Calculations on an O atom (bonded to 3 In and 1 Zn; 2.91 Å from the defect) at interstitial H (charge +1; as a hydroxyl; nearest metals In at 2.6 Å, Zn at 2.7 Å, In at 2.7 Å, Ga at 2.7 Å and In at 3.0 Å) in a-InGaZnO (In:Ga:Zn = 2:1:2) with r2SCAN meta-GGA (remark: such values missed their lab check; a learned potential made the glass) yield a NQCC C_Q for ¹⁷O of 2.18 MHz and a quadrupolar asymmetry parameter ηQ of 0.78.

With ωB97X-D3(BJ), we obtain for the product complex of the gas-phase protolysis RuCp2 + PH3 → Ru(PH2)Cp + CpH (2S+1 = 1) a ΔS(298 K, 1 bar) relative to separated reactants of -137.1 J/(mol K) and a total Hirshfeld charge of the reactant 1 fragment of 0.17 e.

Calculations on niobium at the coincidence-lattice interface of copper (111) with the titanium-terminated (111) face of TiN (substitution at the most compressed Cu site, coverage one solute per 0.66 nm², 4 and 3 surface cells matched, relative rotation 30°, TiN strained -2.4% and -2.4%) with r2SCAN meta-GGA (remark: not checked against measurements; an idealized interface, with no sites tried inside the TiN) yield an E_seg relative to a substitutional site in bulk Cu (negative if bound) of -0.18 eV.

Calculations on sphalerite-type ZnO with Li and Ga occupying 25% and 25% of the cation sublattice, respectively (0 GPa, Zn24Li12Ga12O48 quasirandom supercell, single configuration) with HSE06 on r²SCAN+rVV10 geometries (remark: this method missed its lab check) yield a computed energy gap (counting any defect levels) of 2.40 eV.

With HSE06 hybrid DFT, we obtain for a Se–Se defect pair (Se_Si–Se_Si) in Si (charge +1, spin 1/2, about D3d symmetry, nucleus: Se with 3 Si at 2.40 Å, part of the defect, 2.4 Å from the atom with the most spin, mean of 2 alike) (remark: probably depends on the cell's size; sensitive to the k-mesh; the isotropic part lacks core polarization; in a test radical the isotropic part was over 25% off the all-electron value) a smallest-magnitude principal Se-77 HFCC of 602 MHz, a principal Se-77 HFCC of intermediate magnitude of 602 MHz and a principal ⁷⁷Se hyperfine coupling constant (largest in magnitude) of 619 MHz.

Calculations on interstitial H in cubic Y2O3 (Ia-3) (net spin 1 μB at charge 0 and 0 μB at charge -1, in a metastable form at charge 0) with r2SCAN meta-GGA (remark: one charge is never the lowest (negative U); this method missed its lab check) yield a (0/-) acceptor level above the valence band of 1.19 eV and a (0/-) acceptor level below the conduction band of 3.49 eV.

Calculations on Cr migration by the interstitial mechanism in Hf (P63/mmc) with r2SCAN meta-GGA (remark: this method missed its lab check) yield a height of the highest saddle point above the substitutional configuration of the diffusing atom of 2.30 eV.

With r²SCAN+rVV10, we obtain for polar orthorhombic (Pca21) ZrO2 with Tm on 6.25% of the cation sites and compensating vacancies on 1.56% of the O sites (at zero stress, single quasirandom Zr30Tm2O63 supercell without domain walls, tensor axes: 1 long axis, 3 along P (P = 0 in fluorite)) (remark: not checked against measurements) a piezoelectric strain coefficient d33 of -2.4 pm/V, a piezoelectric strain coefficient d31 of -1.3 pm/V, a piezoelectric strain coefficient d32 of -3.4 pm/V, a piezoelectric strain coefficient d15 of -2.2 pm/V, a piezoelectric strain coefficient d24 of 8.7 pm/V and a d33,f (clamped film, along c) of -3.97 pm/V.